compound, space group, functional, density of states within about 0.2 eV of the Fermi level [states/eV per atom]
Ga2NAs, R3m, DFT (PBE), 0.137